Simulation summary

monoclinic CuNi2O3 in No. 12 by GGA-PBEsol → calculated band gap 0.00 eV